[PBEsol] TiNb2 (P-3m1): ω_log = 15.3 meV, intrinsic London penetration depth = 57 nm, ξ0 (clean limit) = 12 nm, relative width of the superconducting gap distribution on the Fermi surface = 17 %, λ⟨ω²⟩ = 380 meV²
[r²SCAN, from the optical spectrum] Mg2NiPtSn2 (P-4m2): free-carrier plasma frequency ωp = 6.47 eV
[r²SCAN+rVV10] TlPbSCl (Cmcm): net spin moment = 0.0 μB/atom
[HSE06] BaSnS2 (Pmn2_1): calculated direct gap Eg^dir = 1.38 eV, calculated band gap including spin-orbit coupling = 1.35 eV; vs lab value: BaSnS2 (monoclinic, P21/c): band gap = 2.4 eV
[r²SCAN+rVV10] Li2AlCl5 (P21): V/N = 24 Å^3/atom
[r2SCAN] petedunnite (CaZnSi2O6) (C2/c): ε_elec from r2SCAN = 3.06
[r²SCAN+rVV10] Rb2Mo3As3 (P-6m2): plasma frequency along the direction where it is highest = 2.56 eV, plasma frequency anisotropy ωp,max/ωp,mid = 3.9
[r²SCAN+rVV10] YAsS (Pnma): calculated E_gap = 0.0 eV
[r2SCAN] KZn4Sb3O12 (R3): static εr = 10
[r²SCANh] LiAlSiS4 (I-4): calculated E_gap = 4.5 eV
[r2SCAN] cubic Laves phase lanthanum dialuminide, element: Al: Vzz(Al) = 1.49 10²¹ V/m², asymmetry parameter of the electric field gradient at the aluminum site = 0.00, ²⁷Al quadrupolar coupling constant = 5.29 MHz, highest ²⁷Al NQR frequency = 1.59 MHz
[r2SCAN] BaCu2As2 (I4/mmm): lowest plasma energy Ep over electric-field directions = 3.37 eV, planar-surface αs = 49 %, −Re(ε)/Im(ε) at a wavelength of 555 nm = 0.00, reflectance at 555 nm = 32 %, daylight transmittance at a film thickness of 10 nm = 62 %, reflectance difference between polarizations at 555 nm = 13 points